Calculated properties

Sc$_{2}$C$_{3}$N$_{6}$ [C2/m, no. 12] by r²SCAN -> density 2.885 g/cm³, mean distance to the nearest neighbour 1.398 Å, lattice constant a 13.64 Å, lattice constant b 3.512 Å, lattice constant c 5.072 Å, β of the conventional cell 95.80 °
SrCaZn$_{2}$Cl$_{8}$ [I$\bar{4}$, no. 82] by GGA-PBEsol (remark: doubtful) -> hole mass (harmonic mean over directions) 1.497 m_e
CsCaSbBr6 [P312], (11-20) surface, 3.7 Å film by optB88-vdW -> calculated band gap 2.23 eV
Ba3SnS4 [Pmm2], neutral S vacancy (next to 6 Ba), 32-atom cell, from the pure elements by HSE (remark: doubtful: it includes the strain energy of another functional's geometry) -> formation energy 4.55 eV
tetragonal Sr4In3AuN4 [No. 107] by GGA-PBEsol -> volume 19.6 Å³/atom
InSnBi, (100)-oriented film, about 9 Å thick, with gold in place of the outermost indium by HSE -> work function 4.34 eV
(11$\bar{2}$0) CsTlZn$_{2}$Sb$_{2}$ surface [P$\bar{3}$m1, no. 164], 6.8 Å slab by HISS -> calculated band gap 1.00 eV
RuPS [P21/c] by rSCAN -> calculated band gap 0.74 eV
Sr$_{2}$Pd$_{4}$CuGe$_{3}$ [P$\bar{4}$m2, no. 115], neutral palladium vacancy (site 2 of 3), pure-element reservoirs, 30-atom supercell by PET-OMAD-S (machine-learned potential) -> formation energy 1.60 eV
MgZr$_{3}$C$_{2}$ [P6$_{3}$/mmc, no. 194], neutral native zirconium interstitial, pure-element reservoirs, 36-atom supercell by r2SCAN+D3(BJ) -> formation energy 0.54 eV
Ba$_{2}$AlTe$_{4}$ [P2$_{1}$/m, no. 11], bromine dopant on a tellurium site (site 1 of 3), 1/16 substitution by optPBE-vdW (remark: doubtful: it includes the strain energy of another functional's geometry) -> substitution energy -1.05 eV
Mg$_{4}$Rh$_{2}$PtAu [R$\bar{3}$m, no. 166] by GGA-PBEsol -> density of states within about 0.2 eV of the Fermi level 0.177 states/eV per atom, shear modulus (Hill average) 62.79 GPa, Young's modulus (Hill average) 161.2 GPa, elastic constant C11 221.5 GPa, elastic constant C12 82.89 GPa, elastic constant C13 68.45 GPa
HfTeH$_{2}$ [R3m, no. 160] by HSE -> calculated widest gap near the Fermi level 0.799 eV, calculated gap between filled and empty levels 0.799 eV
Ga$_{4}$PAs$_{3}$ [Pm, no. 6], neutral phosphorus vacancy (site 1 of 2), pure-element reservoirs, 32-atom supercell by SG4 (remark: doubtful: it includes the strain energy of another functional's geometry) -> formation energy 2.95 eV
MgScZr$_{2}$, (110)-oriented film, thickness: approx. 9 Å by HISS+SOC -> calculated band gap 0.00 eV
phi-AgIn$_{2}$, ruthenium dopant on an indium site, doped with 6.25% ruthenium by LDA -> density of states within about 0.4 eV of the Fermi level 0.439 states/eV per atom